SnTiSe₄ (space group C2, No. 5) by r2SCAN (remark: doubtful: it includes the strain energy of another functional's geometry) → formation energy from the elements -0.8 eV/atom
TiCu₅ (space group F4̄3m, No. 216), +1.5% strain along [110], no Poisson relaxation by EAM (force field) → E_strained − E_unstrained 1.586 meV/atom, uniaxial stress σ (positive in tension) 2.473 GPa
Sc₃Ti₃Rh₄In₆ (space group Amm2, No. 38) by r2SCAN → cell volume per atom 19 Å3/atom
Si₆H₁₄O₅ (space group C2, No. 5), under 3 GPa by HSE06+D3 → calculated electronic band gap 4.6 eV
LaRuPbSi (space group P2₁/m, No. 11), uniaxial strain ε = +2% along [010] by r2SCAN → longest Si–neighbour distance in the first coordination sphere 2.759 Å, mean lateral strain ε_lat -0.557 %
Fe₃Ir₂PdNi₆ (space group Pmm2, No. 25), biaxial ε_∥ = +1.2%, (001) plane by r2SCAN → electronic DOS in a window of about ±0.4 eV centered on the Fermi energy 0.691 states/eV per atom, degree of spin polarisation around E_F -30.27 %, largest atomic spin magnetic moment 3.222 Bohr magnetons
LiCu₄In (space group F4̄3m, No. 216) by PET-OMat-S (machine-learned potential) → Hill shear modulus 30.06 GPa, modulus of elasticity (Hill average) 80.76 GPa, elastic stiffness constant C11 116.8 GPa, elastic stiffness constant C12 70.67 GPa, elastic stiffness constant C44 35.91 GPa, VRH Poisson's ratio 0.344
Zn₂SbTi₃O₈ (space group R3̄m, No. 166), biaxial ε_∥ = +2%, (101̄0) plane by PBEsol → cell volume per atom 12 Å3/atom